First-principles data

At the PBE0-D3(BJ) on r2SCAN+rVV10 geometries level, the reaction Sn-O + CH3OH → Sn-OCH3 + H-O of one molecule with one Sn-O bond in a-SnO2 (at one 2.11 Å bond picked as typical, with the attacked Sn bonded to 6 O, and the leaving O to 3 Sn at angles of 104° and 104° to the bond) (remark: a learned potential made the glass; the molecule falls apart with no barrier) shows a computed supercell band gap at Γ in the product state of 2.93 eV. According to rev-vdW-DF2, inward diffusion of H at the stepped Ru(10-15) surface (the most weakly bound atom of an adsorbed layer of 9.9 H atoms/nm² (10 per cell), with the others left on the surface, from its most stable site up to 2.15 Å deep to that 2.15 to 4.3 Å deep) (remark: not checked against measurements) has an overall energy barrier without zero-point correction of 0.66 eV, a change in the energy barrier on including zero-point energy of 0.06 eV and an attempt frequency ν_0 (T = 300 °C) of 8.6e+12 s⁻¹. At the r2SCAN+rVV10 level, the reaction BH3 → BH2* + H* (dissociative adsorption) on bare Al(111) (1.10 nm² cell) shows a ΔZPE‡ (transition state minus adsorbed state) of -0.15 eV, a zero-point energy correction to the transition-state energy relative to the separated reactants of -0.08 eV, a ΔE_ZPE of adsorption, prior to reaction of 0.07 eV and a change in the product's energy relative to the separated reactants on including ZPE of -0.05 eV. According to PBEsol on HSE06 geometries, the (Zn_Ga–Ca_Ga) defect complex in wurtzite gallium mononitride [P63mc] (charge -1, spin 1/2, about Cs symmetry, nucleus: Zn with 4 N at 2.00 to 2.03 Å, part of the defect, 2.03 Å from the atom with the most spin) has a ⁶⁷Zn electric quadrupole coupling e²qQ/h of 9.74 MHz and an integrated spin magnetization in the atom's Voronoi volume of 0.033 electrons. According to HSE06, a vacant O site near the interface of orthorhombic-phase Hf0.5Zr0.5O2(100) on amorphous Al2O3 (5.8 Å into the orthorhombic Hf0.5Zr0.5O2 from interface 2, at a site bonded to 2 Hf + 1 Zr) (remark: one site in one model; this method missed its lab check) has an ε_vert(+2 → +1) − E_VBM(orthorhombic Hf0.5Zr0.5O2) of 4.93 eV, a Franck-Condon relaxation energy in charge state +1 after the vertical transition from +2 of 1.20 eV, an ε_vert(+1 → +2) − E_VBM(orthorhombic Hf0.5Zr0.5O2) of 2.50 eV, a Franck-Condon relaxation energy in charge state +2 after the vertical transition from +1 of 1.23 eV and a mass-weighted atomic displacement on charge capture or emission, ΔQ (+2/+1) of 3.9 amu^½ Å. According to ωB97M-V//r2SCAN+rVV10, the reaction O-H* + MgCp2 → O-Mg(C5H5)* + CpH (first ligand exchange) on (0001)-oriented α-Al2O3 with a hydroxylated surface, 15.3 bridge-bonded OH per nm² (1.37 nm² cell) (remark: r2SCAN+rVV10 missed its lab check on barriers; a higher saddle may lie on the way; the path ends above the lowest product, and the step's own rise may be far lower) has an overall kinetic barrier for reaction and desorption (largest cumulative climb between any state and a later one) of 0.91 eV. At the ωB97M-V/SMD//B3LYP-D4 level, the first intermediate in the aqueous cleavage of the Si-Sb bond of SiF3-SbH2 (a cluster model of antimony-doped silicon) by OH⁻ (3 further explicit waters, etchant at 1 mol/L, associative path; at this point: adduct) shows a bond order (Wiberg) of the Si–Sb linkage to the departing fragment of 0.86, a q_IAO(central Si) of 1.66 e, an IAO partial charge of the leaving antimony atom of 0.06 e and a Si-O WBO (newly formed bond) of 0.70. According to CCSD(T)//ωB97X-D3(BJ), the gas-phase dissociation Rh(NH2)(chd) → Rh(NH2) + chd (chd: 1,3-cyclohexadiene) (remark: not checked against measurements; some of this molecule's thresholds have a large triples correction) has a BDE at 0 K of 3.33 eV. At the r2SCAN level, an O atom (bonded to 2 In and 2 Zn; 2.52 Å from the defect) at an O vacancy holding two H (charge 0; as two H on metals; the missing O was bonded to 3 In and 1 Zn; nearest metals In at 2.0 Å, Zn at 2.3 Å, In at 2.5 Å, In at 2.5 Å and Zn at 2.6 Å) in amorphous In-Ga-Zn oxide (In:Ga:Zn = 2:1:3) (remark: such values missed their lab check; a learned potential made the glass) shows a NQCC C_Q for ¹⁷O of -2.12 MHz and an EFG tensor asymmetry of 0.12. At the r2SCAN+rVV10 level, the reaction Si-O + H2S → Si-SH + H-O of one molecule with one Si-O bond in a-HfSiO4 (at one 1.63 Å bond picked for a low transition state, with the attacked Si bonded to 4 O, and the leaving O to 1 Si and 1 Hf at an angle of 121° to the bond) (remark: a learned potential made the glass; other bonds change too; the highest of 2 saddles; rough, as the saddle's unstable mode wasn't resolved) shows a transition-state ΔZPE with respect to the free molecule and the bare glass of 0.12 eV. According to r2SCAN, an O atom (bonded to 3 In and 1 Ga; 2.85 Å from the defect) at an O vacancy holding one H (charge +1; as H on metal; the missing O was bonded to 1 In and 2 Ga; nearest metals Ga at 1.8 Å, Ga at 2.0 Å, In at 2.6 Å, In at 3.3 Å and In at 3.3 Å) in amorphous indium-gallium oxide (2:1 In:Ga) (remark: not checked against measurements; a learned potential made the glass; without the cell's charged background, about 0.2 eV higher per unit of positive charge; with the core hole its sign may differ) has an initial-state ΔBE(O 1s) vs. the O mean in the defect-free film of 0.42 eV and an initial-state ΔBE(O 1s) vs. the same atom without the defect of 0.17 eV. According to transition-state theory on r2SCAN+rVV10, Zr/Ir(100), single adatom at a close-packed step (remark: this method missed its lab check on barriers) has a terrace site-to-site jump frequency per path at 25 °C of 2.2e-05 s⁻¹, a terrace site-to-site jump frequency per path at 100 °C of 0.058 s⁻¹, a terrace site-to-site jump frequency per path at 250 °C of 470 s⁻¹ and a terrace site-to-site jump frequency per path at 400 °C of 70000 s⁻¹. According to r2SCAN on r2SCAN+rVV10 geometries, an N atom (in C8H20N2Si; bonded to 2 C and Si) of reacted SiH2(NEt2)2 (split into C8H21N2Si (on Mo) and H (on Mo)) on uncovered (110) face of molybdenum (coverage 0.65 per nm²) (remark: other products may be lower) has a ground-state Bader charge of N of -1.54 e, a final-state Bader charge of N, including the core-hole charge of -1.34 e and a screening electrons gained by the adsorbate with the core hole (Bader count, which overstates charge transfer) of 0.60. According to r2SCAN+rVV10, the reaction C(CH3)3* → H* + CH2C(CH3)2(g) (β-hydride elimination; the group's β H atom goes to the In atom that bore the alkyl) at two bonded surface atoms (In-C(CH3)3 and bare P) on otherwise clean InP(111)A-(2×2) (1.80 nm² cell) (remark: the saddle covers only part of the step) has a ZPVE correction to the barrier height, referenced to the path's starting point of -0.19 eV. According to transition-state theory on ωB97M-V//r2SCAN+rVV10, the ligand transfer F* + Zn(CH3)2 → CH3* + ZnF(CH3), which hands CH3 to a top Zn atom (originally bonded to 5 F) on ZnF2 surface with (110) orientation (1.65 nm² cell) (remark: r2SCAN+rVV10 missed its lab check on barriers; the products lie above the transition state) has a log10 of the rate constant (s⁻¹) from the adsorbed state at 150 °C of 10.3, a log10 of the rate constant (s⁻¹) from the adsorbed state at 250 °C of 10.6 and a log10 of the rate constant (s⁻¹) from the adsorbed state at 350 °C of 10.9. According to r2SCAN, Al replacing Si at the coincidence heterointerface of the tetragonal polymorph of MoSi2, (110) face, and the N-terminated (111) face of TiN (one solute atom per 0.71 nm², matched at 4:9 surface cells, rotated by 0.1°, TiN strained by 0.9% and 0.6%) (remark: not checked against measurements; an idealized interface, with no sites tried inside the TiN; the fracture surfaces are metastable) has an E_seg^FS, substitutional solute from bulk MoSi2 to the MoSi2 fracture surface (negative = bound) of -0.43 eV. At the rev-vdW-DF2 on r2SCAN+rVV10 geometries level, the reaction S-S + HBr → S-Br + H-S of one molecule with one S-S bond in a-GeS2 (mean over 3 typical bonds) (remark: barely checked against measurements; a learned potential made the glass; probably about 0.2 eV too low, to judge by coupled cluster on molecules; many such bonds gave no path; at some sites a higher saddle may lie on the way) shows an energy of the activated complex relative to the free gas and the bare glass of 1.00 eV and a barrier to reaction from the molecule's energetically most favourable state beside the bond of 1.35 eV. At the r2SCAN+rVV10 level, an unsupported (100) thin film of β-phase (C2/m) Ga2O3 with a thickness of 6 cation layers (indexed on a 12.2 × 3.0 × 5.8 Å cell, 2×1 cell, bare, doped with 1 Sc for Ga per 35 Å² cell, dopants in the middle layers) (remark: not checked against measurements) shows an average change in bond vectors upon doping, cation layer 1 counted inward from the surface, mean over both sides of 0.01 Å, an average change in bond vectors upon doping, cation layer 2 counted inward from the surface, mean over both sides of 0.02 Å and an average change in bond vectors upon doping, cation layer 3 counted inward from the surface, mean over both sides of 0.05 Å. At the PBEsol level, Zn on In's site in bixbyite In2O3 [Ia-3] (C2-symmetric In site, neutral, 1 unpaired electron) (remark: its small supercell probably lowers the symmetry) shows a d_Zn–O (2 nearest O) of 2.03 Å, a Zn–O distance (3rd nearest O atom) of 2.15 Å, a Zn–O distance (4th nearest O atom) of 2.17 Å and a distance from Zn to each of its 5th through 6th closest O neighbors of 2.21 Å. At the r2SCAN with semicore states level, an O atom (bonded to 3 In at 2.09 to 2.15 Å) in amorphous indium-zinc oxide (5:1 In:Zn) (defect-free, quenched sample 4) (remark: such values missed their lab check; a learned potential made the glass) shows a NQCC C_Q for ¹⁷O of 5.35 MHz. According to PBE0-D3(BJ) on r2SCAN+rVV10 geometries, one N2 molecule in a-Sc2O3 (at one cell's lowest site, centred 1.29 Å from the nearest atom of the undisturbed glass, closest contact N to Sc 2.36 Å) (remark: not checked against measurements; a learned potential made the glass; bonds of the glass change; for the intact gas, which may also react with the glass) has a solution energy E_sol (gas-phase reference, negative = bound) of 1.85 eV. At the ωB97X-D3(BJ) level, the post-reactive complex for MoBr4 + Al(CH3)3 → Mo(CH3)Br3 + Al(CH3)2Br (ligand exchange, gas phase) (triplet) shows an entropy change from the isolated reactants at 298 K and 1 bar of -163.3 J/(mol K), a d(Br–Al) of the additional bond between the reactants of 2.49 Å, a bond order (Mayer) of the additional Br···Al bonding interaction between the reactants of 0.49, a Hirshfeld partial charge summed over the first reactant's atoms of 0.02 e and an integrated spin density on the atoms of reactant 1 of 1.96. At the r2SCAN on r2SCAN+rVV10 geometries level, γ-InSe (R3m) with 3.12 % of the In atoms substituted by Zn, i.e. 5.3×10²⁰ Zn per cm³ (bulk layered crystal, periodic array of neutral dopants, site beside 3 Se and 1 In (in its layer's lower half, along z), at the undoped r2SCAN+rVV10 lattice, site symmetry 3m, no spin-orbit coupling) (remark: the same calculation in HSE06 missed its lab check; another form is close in energy, and other methods may prefer it) shows a computed band-gap change ΔE_g for jellium hole doping of the pure host to the same carrier concentration of 0.017 eV, an increase in the optical gap ΔE_g,opt (undoped host, equal hole density in jellium) of 0.627 eV, a hole effective mass from the plasma frequency (undoped host in jellium, same p) of 0.551 m0 and an unscreened plasma energy of the undoped host at the same hole concentration with a jellium background of 1.15 eV. According to PBEsol on HSE06 geometries, an O vacancy with added H (charge -1; 0.3 Å into the amorphous SiO2 from the interface; nearest its centre are H at 0.0 Å, Si at 1.6 Å and Hf at 2.1 Å) in a stack of orthorhombic Hf0.5Zr0.5O2(100) on amorphous SiO2 (remark: atoms' shifts narrowly missed their lab check; one small model of the interface; the alloy is an ordered stand-in; atoms move off their sites) has a change in initial-state O 1s binding energy caused by the defect at one atom 2.8 Å from its centre of -0.27 eV, a defect-induced O 1s BE shift without final-state effects (one atom 3.1 Å from the defect center, lower signed value of the 2 site types there) of -0.27 eV, a change in O 1s binding energy on introducing the defect (initial-state model, single atom, higher in value of 2 kinds of site 3.1 Å from the defect centre) of -0.17 eV, a change in initial-state Si 2p binding energy caused by the defect at one atom 3.2 Å from its centre of -0.46 eV, a change in initial-state Zr 3d binding energy caused by the defect at one atom 3.2 Å from its centre of -0.23 eV and a change in initial-state O 1s binding energy caused by the defect at one atom 3.6 Å from its centre of -0.38 eV. At the r2SCAN level, a Ga atom (bonded to 4 O; to 5 O without the defect; 2.46 Å from the defect) at interstitial H (charge -1; as a hydroxyl; nearest metals Ga at 2.4 Å, In at 2.4 Å, Ga at 2.5 Å, Zn at 2.6 Å and Ga at 2.7 Å) in amorphous In-Ga-Zn-O (In:Ga:Zn = 1:4:1) (remark: not checked against measurements; a learned potential made the glass; metals trap two of the electrons, and in HSE06 such forms are almost never as stable as charge +1; without the cell's charged background, about 0.2 eV higher per unit of positive charge; with the core hole its sign may differ) shows an initial-state ΔBE(Ga 1s) vs. the Ga mean in the defect-free film of 0.22 eV and an initial-state ΔBE(Ga 1s) vs. the same atom without the defect of 0.04 eV. According to r2SCAN+rVV10, a loss peak (mostly the O-H stretch of hydrogen-bonded OH bonded to Si; the higher in wavenumber of 2 such) in the infrared difference spectrum (after less before, reacting groups only, field normal to the surface, 20 cm-1 line width) of the step Ge-O-H* + HfCl4 → Ge-O-HfCl3* + HCl (earlier: GeCl4 binds at O-H and loses Cl as HCl, then H2O replaces the grafted group's Cl with OH, releasing HCl (three times)) on α-cristobalite SiO2(101) slab bearing 4.9 single silanols (≡Si-OH) per square nanometer of surface (1.6 nm² cell) (remark: such values missed their lab check in r2SCAN+rVV10; the product may have lower forms) has a vibrational frequency in the harmonic approximation of 3620 cm⁻¹. At the r2SCAN level, a Si dangling bond (backed by three Si, a model of the Pb1 centre) with Al in place of the Si near the interface of Si4O5N2/Si(001) interface (1.1 Å into the Si from interface 2) (remark: one site in one model; shallow levels aren't counted) shows an equilibrium charge state at E_F = E_VBM of Si of 2 e and a defect charge state with the Fermi level at the Si conduction band edge of 0.00 e. According to ωB97X-D3(BJ), the abstraction saddle point of the gas-phase reaction Hf(CH3O)4 + NH2 → Hf(CH3O)3(HCHO) + NH3 (doublet path) has an absolute frequency of the imaginary mode of 897 cm⁻¹, a d(Hf–N) of the additional bond between the reactants of 2.41 Å, a bond order (Mayer) of the additional Hf···N bonding interaction between the reactants of 0.31, a Hirshfeld partial charge summed over the first reactant's atoms of -0.10 e and an integrated spin density on the atoms of reactant 1 of 0.39. According to HSE06, N on O's site near the interface of SiO2 on Si(001) (0.3 Å into the Si from interface 2, at a site bonded to 2 Si) (remark: one site in one model; includes a wider rearrangement of the stack; its depth differs with its charge; this method missed its lab check) has a Fermi energy relative to the Si VBM at which charge states +1 and 0 are equally stable of 0.11 eV, a (+1/0) charge transition level below the CBM of Si of 1.02 eV, a (+1/0) charge transition level above the VBM of amorphous SiO2 of 3.97 eV and a (+1/0) charge transition level below the CBM of amorphous SiO2 of 3.50 eV. At the HISS level, the (V_Ga–N_O) defect complex in monoclinic gallium sesquioxide (on the Ga site with 4 O neighbours at a mean 1.84 Å and the O site with 3 Ga neighbours at a mean 1.87 Å, net spin 1 μB at charge -1 and 0 μB at charge -2, in a metastable form at charge -2) (remark: one charge is never the lowest (negative U); this method missed its lab check) shows a (-1/-2) double acceptor level above the valence band of 4.63 eV and a (-1/-2) double acceptor level below the conduction band of 0.76 eV. According to PBEsol on r2SCAN+rVV10 geometries, a short-circuited TiN(111)/Al0.67Sc0.33N(0001)/TiN(111) capacitor with a wurtzite film and Ti-terminated electrodes (8 cation planes thick, ordered alloy with zigzag chains of the rarer cation, rock-salt TiN strained to fit the film, abrupt single-domain model, polarized from bottom to top, with one N vacancy in the outermost layer at the bottom interface, one per 55 Å², neutral cell) (remark: not checked against measurements; the electrode is strained by up to 5.6%) has a defect formation energy of the vacancy (chemical potential from N2 at 0 K, no correction applied) of 3.08 eV. At the HSE06 level, a Re_Si center in beta-trisilicon tetranitride (charge +2, spin 1/2, about Cs symmetry, nucleus: Si with 4 N at 1.71 to 1.79 Å, 3.17 Å from the atom with the most spin) (remark: the isotropic part lacks core polarization) shows an eigenvalue of A(²⁹Si) closest to zero of -12.3 MHz, a ²⁹Si A-tensor principal component of second-largest magnitude of -12.7 MHz and a ²⁹Si principal hyperfine coupling constant of largest magnitude of -18.5 MHz.